α-Al₂O₃(0001), hydroxylated, 15.3 bridging OH groups/nm², reaction O-H* + O-SiCl3* → (O)2SiCl2* + HCl (later ligand exchange; following O-H* + SiCl4 → O-SiCl3* + HCl; the grafted Si is bonded to one O of the surface), surface supercell of 1.37 nm²
functional: transition-state theory on rev-vdW-DF2//r2SCAN+rVV10
remark: r2SCAN+rVV10 missed its lab check on barriers; the products lie above the transition state
log₁₀ of the first-order rate constant for barrier crossing at 100 °C, in s⁻¹: 5.7
log₁₀ of the first-order rate constant for barrier crossing at 200 °C, in s⁻¹: 7.0
log₁₀ of the first-order rate constant for barrier crossing at 300 °C, in s⁻¹: 7.8
log₁₀ of the first-order rate constant for barrier crossing at 400 °C, in s⁻¹: 8.4

InGaZnO₄ quenched into the amorphous state at 3 K ps⁻¹, O atom (bonded to 2 In and 2 Ga; to 1 In, 2 Ga and 1 Zn without the defect; 2.46 Å from the defect) at interstitial H (charge -1; as H on metal; nearest metals Zn at 1.7 Å, Ga at 1.8 Å, Ga at 3.0 Å, Zn at 3.3 Å and Ga at 3.3 Å)
functional: HSE06 on r2SCAN geometries
remark: such values missed their lab check; a learned potential made the glass; usually not the lowest form at this charge; includes a lasting rearrangement of the glass; the sign means little, as η is near 1
¹⁷O QCC (C_Q): 3.77 MHz

clean GaAs(110), surface Ga atom (bonded to 3 As, and to O of the adsorbate; 0.5 Å below the adsorbate-free surface's top heavy atom) beside intact adsorbed MeOH, adsorption density 0.74 nm⁻²
functional: r2SCAN on r2SCAN+rVV10 geometries
Bader effective charge of gallium in the ground state: 0.85 e
Q_Bader of Ga (final state, incl. core-hole charge): 0.81 e

gaseous GeF2Br, name: bromodifluorogermyl radical
functional: ωB97X-D3(BJ)
zero-point energy correction: 0.142 eV

porous OSG (SiCOH) network of composition Si₂₇C₁₈O₄₅H₅₄ with three Si atoms for every two methyl groups, reaction Si-CH3 + NH3 → Si-NH2 + CH4 of one molecule with one Si-CH3 bond, reactant complex at a single typical site: bond length 1.83 Å, Si under attack with 3 O and 1 C neighbors, departing C with 3 H and 1 Si neighbors at 110°, 110° and 112° to the bond
functional: r2SCAN+rVV10
remark: the glass is a bond-switching model
atoms-in-molecules (AIM) charge on the Si undergoing attack: 3.16 e
Bader effective charge of the departing C atom: -0.79 e
q_Bader(N of the molecule): -1.20 e
Bader charge of the transferred hydrogen: 0.42 e

(101) surface of α-cristobalite SiO₂ at a coverage of 4.9 NH₂ nm⁻², HfCl4 adsorbed, in-plane cell area 1.63 nm², pressure of the gas 10 Pa
functional: transition-state theory on HSE06-D3(BJ)//r2SCAN+rVV10
remark: not checked against measurements; the slab has a lower form; the surface is metastable, as it has a lower form
log10(equilibrium coverage) of the molecularly adsorbed species at 250 °C, as a fraction of sites and with reactions neglected: 0.0

dissociation of adsorbed CH₃CHC into adsorbed CH₂CHC and H on Mo/N-terminated β-Mo₂N(001)
functional: rev-vdW-DF2
remark: not checked against measurements; the program warned about an electronic state
reaction energy at infinite separation of the adsorbed species: -0.08 eV

NHNH adsorbed on the Pt(111) surface
functional: detailed balance with unit sticking on rev-vdW-DF2
remark: this method missed its lab check on binding energies
log10(k_des/s⁻¹) at 200 °C: 1.0
log10(k_des/s⁻¹) at 300 °C: 3.9
log10(k_des/s⁻¹) at 400 °C: 5.8